Calculated properties

According to r2SCAN+rVV10, La₄BCl₄ (space group C2/m) has a CIELAB lightness of 60, a CIELAB a* of -1, a colour coordinate b* of 7 and a colour coordinate C* (CIELAB) of 7. At the DFT (r2SCAN) level, PdPtB (space group Pmn21) shows a CIELAB lightness of 74, a CIELAB a* of -2, a colour coordinate b* of 4 and a colour coordinate C* (CIELAB) of 4. At the DFT (r2SCAN) level, ZnZr₄N₂S (space group P6̄m2) shows a CIELAB lightness of 78, a CIELAB a* of 0.00, a colour coordinate b* of 5 and a colour coordinate C* (CIELAB) of 5. At the DFT (r2SCAN) level, Sr2PdIn7 (space group P-4m2) shows a CIELAB lightness of 82, a CIELAB a* of 0.00, a colour coordinate b* of -1 and a colour coordinate C* (CIELAB) of 1. According to DFT (r2SCAN), ThReB₄ (space group Cmmm) has a CIELAB lightness of 70, a CIELAB a* of 2, a colour coordinate b* of -1 and a colour coordinate C* (CIELAB) of 2. At the DFT (r2SCAN) level, NiRuZnGa (space group Pmmm) shows a CIELAB lightness of 78, a CIELAB a* of -1, a colour coordinate b* of 0.00 and a colour coordinate C* (CIELAB) of 1. At the DFT (r2SCAN) level, Nb₄AgAu₅ (space group P4/mmm) shows a CIELAB lightness of 82, a CIELAB a* of 0.00, a colour coordinate b* of 9 and a colour coordinate C* (CIELAB) of 9. At the DFT (r2SCAN) level, Ca₂YSnN (space group P4/mmm) shows a CIELAB lightness of 67, a CIELAB a* of 0.00, a colour coordinate b* of -1 and a colour coordinate C* (CIELAB) of 1. At the DFT (r2SCAN) level, CoPd₂Al₃ (space group P4/mmm) shows a CIELAB lightness of 69, a CIELAB a* of 13, a colour coordinate b* of 13 and a colour coordinate C* (CIELAB) of 19. According to DFT (r2SCAN), Zn₂In₂Bi (space group P4/mbm) has a CIELAB lightness of 93, a CIELAB a* of 0.00, a colour coordinate b* of 1 and a colour coordinate C* (CIELAB) of 1. At the DFT (r2SCAN) level, Nb₂Pd₄Au₃ (space group C2/m) shows a CIELAB lightness of 78, a CIELAB a* of 1, a colour coordinate b* of -1 and a colour coordinate C* (CIELAB) of 1. At the r2SCAN+rVV10 level, Ba₂RhCu (space group R3m) shows a CIELAB lightness of 72, a CIELAB a* of -2, a colour coordinate b* of -1 and a colour coordinate C* (CIELAB) of 3. At the DFT (r2SCAN) level, ZrTa₃N₆ (space group P2₁/m) shows a CIELAB lightness of 63, a CIELAB a* of -1, a colour coordinate b* of -7 and a colour coordinate C* (CIELAB) of 7. According to DFT (r2SCAN), MgAu4 (space group Imma) has a CIELAB lightness of 85, a CIELAB a* of 8, a colour coordinate b* of 6 and a colour coordinate C* (CIELAB) of 10. According to DFT (r2SCAN), SrMgRh (space group P4/nmm) has a CIELAB lightness of 79, a CIELAB a* of -3, a colour coordinate b* of 4 and a colour coordinate C* (CIELAB) of 5. According to DFT (r2SCAN), LaPd₄Al (space group Cmmm) has a CIELAB lightness of 80, a CIELAB a* of 0.00, a colour coordinate b* of 5 and a colour coordinate C* (CIELAB) of 5. According to DFT (r2SCAN), Ca5Pt2Bi (space group I4/mcm) has a CIELAB lightness of 67, a CIELAB a* of 4, a colour coordinate b* of -6 and a colour coordinate C* (CIELAB) of 7. According to DFT (r2SCAN), Ca₁₂Rh₅ (space group I4/m) has a CIELAB lightness of 77, a CIELAB a* of 0.00, a colour coordinate b* of 0.00 and a colour coordinate C* (CIELAB) of 0.00. At the DFT (r2SCAN) level, PrAuPb (space group P6₃/mmc) shows a CIELAB lightness of 75, a CIELAB a* of 3, a colour coordinate b* of 2 and a colour coordinate C* (CIELAB) of 4. At the DFT (r2SCAN) level, Tl₂Cu₂SeS₃ (space group C2) shows a CIELAB lightness of 62, a CIELAB a* of 2, a colour coordinate b* of 10 and a colour coordinate C* (CIELAB) of 10. At the DFT (r2SCAN) level, SrAg₁₀Zn₂ (space group Fmmm) shows a CIELAB lightness of 93, a CIELAB a* of 0.00, a colour coordinate b* of 3 and a colour coordinate C* (CIELAB) of 3. At the r2SCAN+rVV10 level, CsZnSbTe₃ (space group Cmcm) shows a CIELAB lightness of 72, a CIELAB a* of -4, a colour coordinate b* of 4 and a colour coordinate C* (CIELAB) of 6. At the DFT (r2SCAN) level, Ba2PtAuZn6 (space group Fm-3m) shows a CIELAB lightness of 76, a CIELAB a* of -1, a colour coordinate b* of -6 and a colour coordinate C* (CIELAB) of 6. At the DFT (r2SCAN) level, Y₄MgPdZn₂ (space group R3̄m) shows a CIELAB lightness of 75, a CIELAB a* of 1, a colour coordinate b* of -1 and a colour coordinate C* (CIELAB) of 1.